monoclinic SiC2O4 (space group C2/c, #15) was studied in DFT-HSE06, where its calculated minimum direct energy gap equals 2.950 eV. triclinic AlTlMgSeTe3 (space group P1, #1) was studied in DFT-r2SCAN, where its calculated minimum direct energy gap equals 1.068 eV. Within DFT-PBEsol, monoclinic TlKTeSe4 (space group Cm, #8) (biaxially strained by +0.8% in the (001) plane) is found to have a calculated minimum direct energy gap of 0.654 eV. Within GLLB-SC, chalcopyrite-type zinc tin phosphide is found to have a calculated minimum direct energy gap of 1.636 eV. In experiments on it, the band gap is 1.45 eV (298 K). monoclinic CsC2O2 (space group C2/m, #12) was studied in DFT-HSE06, where its calculated minimum direct energy gap equals 4.335 eV. InP (space group P42/mnm) was studied in QSGW, where its calculated minimum direct energy gap equals 1.488 eV. In the lab, InP (zincblende, F-43m) shows a band gap of 1.29 eV (300 K). Within DFT-r2SCAN, trigonal Zn3PbSSe3 (space group P3m1, #156) is found to have a calculated minimum direct energy gap of 1.595 eV. Within GW (G0W0 from PBE), trigonal SrBa2S3 (space group P-3m1, #164) is found to have a calculated minimum direct energy gap of 3.889 eV.